First-principles data

formula  space group  theory  total magnetic moment per atom [μB per atom]
CuZnCl3  R-3c  r2SCAN+rVV10  0.00
KAl2Ge  P4/nmm  DFT-r2SCAN  0.00
TiPt2  Immm  DFT-r2SCAN  0.00
KNbO3  C2/m  DFT-r2SCAN  0.00
Nb2CoB2  P4/mbm  DFT-r2SCAN  0.41
SrMg2  Fd-3m  DFT-r2SCAN  0.00
SrCaSe2S2  C2  HSE06+D3  0.00
KNaTiO3  Cmcm  r2SCAN+rVV10  0.00
BeCO3·H2O  P1  r2SCAN+rVV10  0.00
TlTiTaSe4  P3m1  DFT-r2SCAN  0.00
In2S3  R3m  optB86b-vdW  0.00
BaSbS2F  P2_1  r2SCAN+rVV10  0.00
Rh3PbSn2  P6/mmm  DFT-r2SCAN  0.00
Ga3Te4Cl  Cm  r2SCAN+rVV10  0.00
Li2YRh2  I4/mmm  DFT-r2SCAN  0.00
RbK3Nb3SbO12  R3m  DFT-r2SCAN  0.00
Rb3TeF  Pm-3m  DFT-r2SCAN  0.00
Ba3B2S6  R-3c  r2SCAN+rVV10  0.00
La4O4TeSe  P4/mmm  DFT-r2SCAN  0.00
La3CdO  Pm-3m  DFT-r2SCAN  0.00
LiCdGaF6  P-31c  DFT-r2SCAN  0.00
K2NiSb2  Cmcm  r2SCAN+rVV10  0.00
MgGeSb2  P-4m2  r2SCAN+rVV10  0.00
Ta3In  Pm-3n  DFT-r2SCAN  0.00